First-principles data

Task: estimate the r2SCAN on HSE06 geometries result for a boron dopant on a gallium site adjacent to a fluorine dopant on a nitrogen site in Ga1 N1 (charge +1, spin 1/2, about C1 symmetry, nucleus: N with 4 Ga at 1.93 to 1.95 Å, 1.95 Å from the atom with the most spin) (remark: this charge is never the stable one).
Answer: quadrupolar coupling constant CQ for nitrogen-14 0.10 MHz and Voronoi atomic spin population ρ 0.072 electrons

Q: What does r2SCAN+rVV10 give for the reaction Si-CH3 + HBr → Si-Br + CH4 of one molecule with one Si-CH3 bond in hydrogenated amorphous silicon carbide (SiC:H) with 42% H (modelled as Si40C44H60) (at one 1.89 Å bond picked as typical, with the attacked Si bonded to 4 C, and the leaving C to 3 H and 1 Si at angles of 111°, 111° and 112° to the bond) (remark: this method missed its lab check on reaction energies; the glass is a bond-switching model)?
A: The Gibbs free energy of reaction at 25 °C with the byproduct released to the gas phase and each gas at 1 bar is -1.18 eV, the Gibbs free energy of reaction at 400 °C with the byproduct released to the gas phase and each gas at 1 bar is -1.13 eV and the Gibbs free energy of reaction at 900 °C with the byproduct released to the gas phase and each gas at 1 bar is -1.04 eV.

Task: estimate the r2SCAN + transition-state theory result for interstitial H in amorphous In-Sc oxide (In:Sc = 5:1) (mean over sites) (remark: a learned potential made the glass; not checked against measurements).
Answer: log10 proton hopping rate [s⁻¹], lowest-Ea jump to a neighboring O, charge +1, 100 °C 6.0, log10 proton hopping rate [s⁻¹], lowest-Ea jump to a neighboring O, charge +1, 250 °C 8.0 and log10 proton hopping rate [s⁻¹], lowest-Ea jump to a neighboring O, charge +1, 400 °C 9.1

Task: estimate the ωB97M-V/SMD//B3LYP-D4 result for the second transition state in the aqueous cleavage of the Ge-H bond of GeH2(SiH3)-H (a cluster model of SiGe) by OH⁻ with N(CH3)4⁺ (3 further explicit waters, etchant at 1 mol/L, its parts already together, direct path with no adduct; at this point: H transfer).
Answer: central Ge atomic charge (IAO) 0.63 e and IAO charge on the leaving H -0.52 e

Task: estimate the r2SCAN+rVV10 result for O_i near the a-SiO2/1L-MoS2 interface (0.1 Å into the monolayer MoS2 from interface 1, bonded to 1 S at charge 0, bonded to 1 S at charge -2, Fermi level at the VBM of monolayer MoS2, against O2 molecules) (remark: one site in one model; a charge may be bound only by the small cell; not checked against measurements).
Answer: formation energy of the -1 charge state 1.21 eV

Q: What does r2SCAN+rVV10 give for the band of the rock of CH2 bonded to C and Si (the higher in wavenumber of 2 such; one mode per cell) at the reacting site after the step O-H* + Si(nPr)(OMe)3 → O-Si(nPr)(OMe)2* + MeOH on OH-terminated amorphous SiO2 (4.1 OH nm⁻²) (cell covering 1.5 square nanometres) (remark: one small patch, and a learned potential made the glass; the product may have lower forms)?
A: The proportion of the band due to the named motion is 17 %.

Task: estimate the r2SCAN+rVV10 with HSE06 band edges result for a titanium interstitial in ordered Ga0.5Al0.5Sb (P-4m2) (atomically ordered alloy, each species in equilibrium with its pure elemental phase) (remark: a lower state may be missing; not checked against measurements).
Answer: formation energy for EF in the middle of the band gap 0.85 eV and most stable charge state with the Fermi level at midgap 1 e

Task: estimate the rev-vdW-DF2 result for HCO adsorbed on Ru(0001) precovered with 2.9 CH2CHCH2 per nm² (1.02 nm² cell) (remark: an adsorbed state may be short-lived).
Answer: d(C_ads–Ru_surf), shortest 2.12 Å, d(O_ads–Ru_surf), shortest 2.07 Å, intramolecular C–H bond length of the adsorbed species 1.11 Å and intramolecular C–O bond length of the adsorbed species 1.32 Å

Task: estimate the PBEsol on rescaled r2SCAN geometries result for the Cl-O pair (Cl off-centre on a vacant Al site and interstitial O) in CuAl2 (I4/mcm) (θ phase structure, 96-site supercell, 2.93 Å apart, sharing 2 host neighbours, Cl beside 3 Al and 2 Cu, O beside 4 Al) (remark: not checked against measurements; the lone Cl has another site of nearly the same energy; may include binding to the vacancy beside Cl).
Answer: binding energy (positive for attraction) 0.388 eV

Task: estimate the HSE result for H_i in a-In-Hf-Zn-O (In:Hf:Zn = 3:1:2) (N = 145 atoms, sample 6) (remark: a learned potential made the glass; not checked against measurements; the RPA puts such levels lower in energy).
Answer: conduction band minimum minus the (+1/-1) transition level from the lowest formation energy over sites in each charge state (only the hydride included for -1) -0.81 eV and thermodynamic (+1/-1) level measured downwards from the conduction band minimum, with the site optimized separately for each charge state -0.21 eV

Q: What does PBEsol ΔSCF on r2SCAN+rVV10 geometries give for a C atom (bonded to 2 C and N) of intact adsorbed aniline on bare a-Al2O3 surface (adsorbed at a surface density of 0.90 × 10¹⁴ per cm²) (remark: one small patch, and a learned potential made the glass)?
A: The C 1s BE (vs. E_vac of the adsorbate-free surface, one-point calibration to experiment) is 292.15 eV.

Q: What does HSE give for a silicon dangling bond bonded to three C with N substituted for the silicon atom, near the interface of Al2O3 on 4H-SiC(0001) (0.9 Å inside 4H-SiC from interface 1, Al2O3/4H-SiC on the (0001) Si face) (remark: one site in one model; shallow levels aren't counted)?
A: The most stable charge state when EF lies at the CBM of 4H-SiC is 0.00 e.

Q: What does rev-vdW-DF2 give for PtSSe(S-Pt-Se)/PtS2 on sliding AbC AcB → AbC BaC, PtSSe on top and its atoms listed from the bottom (stacking written from the bottom layer up, anion sites capitalized, lattice mismatch fully accommodated by strain) (remark: not checked against measurements)?
A: The cell parameter a is 3.585 Å, the electrostatic potential step change (top − bottom, in vacuum) is -207.1 mV and the 2D ferroelectric polarization (half the magnitude of the out-of-plane dipole change per area on switching) is 0.917 pC/m.

Q: What does r2SCAN+rVV10 give for clustered-dopant tetragonal (P42/nmc) ZrO2 with Al on 12.5% of cation sites and compensating vacancies on 3.12% of O sites, the dopants sitting on neighbouring sites (relaxed lattice, Zr28Al4O62 simulation cell)?
A: The effective coordination number (ECN) of Al is 4.7, the d_mean(Al), bond length is 1.849 Å, the effective coordination number (ECN) of Zr is 6.5, the d_mean(Zr), bond length is 2.142 Å, the effective coordination number (ECN) of O is 3.1 and the d_mean(O), bond length is 2.090 Å.

Q: What does RPBE//rev-vdW-DF2 give for the reaction Ir(C2H4)2(acac)* → Ir(C2H4)(acac)* + C2H4* on Ir(211) precovered with 2.2 Si per nm² (1.82 nm² cell, acac: acetylacetonate) (remark: only an estimate, as no saddle converged; the clean surface's value is doubtful; it binds differently on the clean surface)?
A: The ETS(covered) − ETS(clean), both relative to the gas phase is 0.31 eV.

Task: estimate the r²SCAN result for oxygen vacancy near the interface of germanium (001) with GeO2 (5.1 Å into the amorphous GeO2 from interface 2, total charge 0, reaction: Ge-Ge + a free H atom → Ge• + H-Ge, or a bridge of H) (remark: one path at one site in one model; the start was held apart, and is no minimum; may include a change elsewhere in the stack; not checked against measurements).
Answer: IS energy w.r.t. neutral site + H atom at infinite separation -0.12 eV

Q: What does PBE0-D3(BJ)/SMD//B3LYP-D4 give for aqueous-phase scission of the germanium–silicon bond in Ge(OH)3-SiH3 (a molecular model for SiGe) by HF (1 M etchant, 3 more waters treated explicitly, associative channel) (remark: this method missed its lab check)?
A: The Gibbs energy change ΔG for forming the prereaction complex from the separated reactants at 25 °C is 11.8 kJ mol⁻¹.

Task: estimate the HSE result for W on Hf's site near the interface of amorphous HfO2 on amorphous SiO2 (0.3 Å into the amorphous HfO2 from interface 2, at a site bonded to 7 O) (remark: one site in one model; this method missed its lab check).
Answer: 0/-1 CTL referenced to the VBM of amorphous HfO2 4.06 eV, trap depth below the conduction band of amorphous HfO2, 0/-1 transition 1.49 eV, 0/-1 CTL referenced to the VBM of amorphous SiO2 4.53 eV and trap depth below the conduction band of amorphous SiO2, 0/-1 transition 2.94 eV

Task: estimate the GGA-PBEsol result for the step along [0-11] (that of faces tilted towards (100)) on the (211) surface of W (Im-3m) (W atom coordinated by 7 atoms within 3.28 Å, non-reconstructed (833) vicinal with single-height steps separating terraces of width 10.0 Å).
Answer: displacement u⊥ from the bulk lattice site (normal to the vicinal plane, positive outwards) -0.21 Å, average relative bond-length change Δd/d_bulk -3.5 % and occupied d-band center relative to the Fermi level -2.15 eV

Q: What does RPBE on rescaled r2SCAN geometries give for an excess hydrogen atom in a-W64B20N16 (saddle point that sets the percolation threshold energy in one cell, nearby W at 1.79, 1.81 and 1.83 Å, not ZPE-corrected) (remark: not checked against measurements; for H in metallic glasses such barriers are mostly above the measured ones; a learned potential made the glass)?
A: The per-atom activation energy of the permeation coefficient with H2 gas as the reference state is 0.91 eV and the Ea,diff is 0.76 eV.

Task: estimate the HSE06 ΔSCF result for a Hf atom (bonded to 5 O at 2.03 to 2.76 Å; 1.8 Å from the defect's centre; 0.5 Å into the amorphous HfO2 from the interface) at an O vacancy (charge -2; 0.5 Å into the amorphous HfO2 from the interface) in a stack of amorphous HfO2 on amorphous Al2O3 (remark: atoms' shifts narrowly missed their lab check; one small model of the interface; includes a wider rearrangement of the stack; the frozen core made Hf's shifts 21% too large in test molecules).
Answer: Hf 4f BE shift vs. the same atom without the defect -1.72 eV

Task: estimate the CCSD(T) with measured sublimation enthalpies and rev-vdW-DF2's formation energy of the solid result for the reaction RuH2(PF3)4(g) + AlH(CH3)2(g) → RuAl(s) + 4 PF3(g) + 1/2 H2(g) + 2 CH4(g).
Answer: heat of reaction at 298 K (ΔH) -0.55 eV

Task: estimate the optB86b-vdW on r2SCAN geometries result for Ta migration by the vacancy mechanism in RuTi (Pm-3m) (on Ti's site, paired with a vacancy of Ti, rich limits set by the pure elements or spontaneous vacancies, ignoring other compounds) (remark: the same calculation in r2SCAN missed its lab check; diffusion in real samples may be far faster).
Answer: Ru-rich activation energy for diffusion via equilibrium vacancies 5.06 eV and Ti-rich activation energy for diffusion via equilibrium vacancies 6.59 eV

Q: What does CCSD(T) with a fixed core hole on r2SCAN+rVV10 geometries give for a Cl atom (bonded to Si; one of 2 alike) of gaseous silicon dichloride (SiCl2) (isolated molecular species)?
A: The Cl 2p3/2 binding energy minus that of Cl bonded to H in gaseous HCl is -1.23 eV.